Calculated properties

crystal	theory	remark	result
monoclinic barium orthotitanate (10-1) with a tetragonal Ti5Te4(100) overlayer	r2SCAN+rVV10	this method failed a lab check: work of separation	work of separation 0.94 J/m²
vertical PtSTe/titanium nitride bromide heterostructure of monolayers	HSE06 with r2SCAN's spin-orbit shift	unreliable, as it has next to no gap	calculated lower sheet's gap 1.597 eV; calculated upper sheet's gap 1.230 eV
crystalline Zr3MoC4/a-ZrO2 stack, interfacial oxygen 4.5 nm⁻²	r2SCAN	a learned potential made the glass	work function of the parted electrode 4.910 eV
amorphous SiO2/largely crystalline HfO2 with a mixed oxide layer of 75% Sn and 25% Tc	r2SCAN	a learned potential made the glass	threshold shift 0.016 V; added thickness 3.597 Å; energy per cation from its crystalline oxide 0.608 eV
Hf3W/a-HfO2 stack	r2SCAN	a learned potential made the glass	work function of the parted electrode 3.527 eV; unrelaxed work of separation 3.468 J/m²
tetragonal palladium(II) selenide (110) with an orthorhombic calcium orthogermanate (100) overlayer	r2SCAN+rVV10	-	work of separation 0.25 J/m²
hexagonal YGa2(10-11) with a hexagonal zirconium(0001) overlayer	r2SCAN+rVV10	-	work of separation 2.95 J/m²; shortest distance across 2.80 Å; contact potential 0.24 eV
tetragonal CZTS(001) with an orthorhombic nickel diantimonide (010) overlayer	r2SCAN+rVV10	-	shortest distance across 2.45 Å; interface dipole -0.31 eV